At the DFT-HSE06 level, triclinic CrV5P6O24 (space group P1) shows a calculated band gap of 1.9 eV.
At the DFT-HSE06 level, orthorhombic ScAg2Cl5 (space group Cmcm) shows a calculated band gap of 4.1 eV.
At the DFT-HSE06 level, trigonal Mo2ZnBaO8 (space group P-3m1) shows a calculated band gap of 5.7 eV.
According to DFT-HSE06, triclinic C17H15N3 (space group P-1) has a calculated band gap of 2.9 eV.
According to DFT-HSE06, Rb2NaNp3O12 (space group R-3m) has a calculated band gap of 2.7 eV.
According to DFT-HSE06, monoclinic Re2MnO8 (space group C2/m) has a calculated band gap of 3.7 eV.
At the DFT-r2SCAN level, CuScSnSeS2 (space group Cmcm) shows a calculated band gap of 0.8 eV.
According to DFT-r2SCAN, LaYGa2 (space group P4/mmm) has a calculated band gap of 0.0 eV.
According to r2SCAN+rVV10, tetragonal BiYO2Br2 (space group P4mm) has a calculated band gap of 2.9 eV.
At the DFT-HSE06 level, monoclinic C4H11BBrF4N (space group P21/m) shows a calculated band gap of 6.7 eV.
At the DFT-HSE06 level, monoclinic Sr2BaTeO6 (space group P21/c) shows a calculated band gap of 4.9 eV. Experiment gives Sr2BaTeO6 (phase not stated) an optical gap of 5.11 eV (powder, doped with Dy3+, x = 0.04, diffuse reflectance Tauc plot).
According to r2SCAN+rVV10, trigonal Al2Mg2Te2S3 (space group P-3m1) has a calculated band gap of 2.6 eV.
At the DFT-r2SCAN level, tetragonal Ga4AuTi5 (space group P4/mmm) shows a calculated band gap of 0.0 eV.
At the DFT-r2SCAN level, rhombohedral SnInPdBa (space group R3m) shows a calculated band gap of 0.0 eV.
According to DFT-HSE06, monoclinic SnZrBr6 (space group C2/m) has a calculated band gap of 2.5 eV.
According to DFT-HSE06, LiFe(PO4)(OH) (space group P-1) has a calculated band gap of 4.0 eV.
At the DFT-HSE06 level, RbPbIO6 (space group P6322) shows a calculated band gap of 3.0 eV.
At the DFT-HSE06 level, orthorhombic SnCdSbAs (space group I212121) shows a calculated band gap of 0.1 eV.
At the DFT-HSE06 level, tetragonal AlGaCdS4 (space group I-4) shows a calculated band gap of 3.6 eV.
At the DFT-HSE06 level, trigonal NpTlLiCl6 (space group P-31c) shows a calculated band gap of 3.0 eV.
According to DFT-r2SCAN, Sc2SeO6 (space group P321) has a calculated band gap of 3.0 eV.
At the DFT-HSE06 level, cubic SnBa2 (space group Fm-3m) shows a calculated band gap of 0.5 eV.
According to DFT-r2SCAN, monoclinic CeAsO4Br (space group C2/m) has a calculated band gap of 0.6 eV.
At the DFT-HSE06 level, YAgS2 (space group R-3m) shows a calculated band gap of 3.1 eV.
According to DFT-HSE06, Na4(BrO3)(ClO3)3 (space group R3) has a calculated band gap of 6.8 eV.
According to DFT-HSE06, cubic AlAuTi (space group F-43m) has a calculated band gap of 1.1 eV.
According to DFT-HSE06, ZnBe2Se3 (space group Cc) has a calculated band gap of 3.5 eV.
At the r2SCAN+rVV10 level, monoclinic Ga2PtI6Cl2 (space group C2/m) shows a calculated band gap of 1.9 eV.
At the DFT-r2SCAN level, triclinic Ir3WV (space group P-1) shows a calculated band gap of 0.0 eV.
According to DFT-HSE06, rhombohedral Nb6AcCl18 (space group R-3) has a calculated band gap of 0.7 eV.
At the DFT-HSE06 level, triclinic Te17Se12 (space group P1) shows a calculated band gap of 1.0 eV.
According to DFT-r2SCAN, orthorhombic In3Pt4Mg2 (space group Cmce) has a calculated band gap of 0.0 eV.